First-principles data

perovskite SrHfO3 with 1 Zn for Hf and 1 O vacancy in 8 formula units, lowest arrangement found, stress-free, space group P1
functional: r²SCAN+rVV10
remark: not checked against measurements
maximum oxygen offset with respect to its site in the ideal structure: 0.46 Å

Ruddlesden-Popper Sr5Ti4O13 with 1 Pb for Sr in 2 formula units, stress-free, space group P1
functional: r²SCAN+rVV10
remark: not checked against measurements
maximum oxygen offset with respect to its site in the ideal structure: 0.18 Å

(110) SrTiO$_{3}$/CaTiO$_{3}$ perovskite SL, fully relaxed P$\bar{1}$ cell, repeat of 2 + 2 cation layers
functional: r²SCAN+rVV10
remark: not checked against measurements
maximum oxygen offset with respect to its site in the ideal structure: 0.45 Å

anatase TiO$_{2}$ supercell of 16 formula units with 1 Pb and 2 Ta substituting for Ti, most stable of the configurations tested, unstressed, P1 space group
functional: r²SCAN+rVV10
remark: not checked against measurements
maximum oxygen offset with respect to its site in the ideal structure: 0.79 Å

rock-salt MgO with 1 Ti for Mg and 2 Li for Mg in 16 formula units, lowest arrangement found, stress-free, space group I4/mmm
functional: r²SCAN+rVV10
remark: not checked against measurements
maximum oxygen offset with respect to its site in the ideal structure: 0.14 Å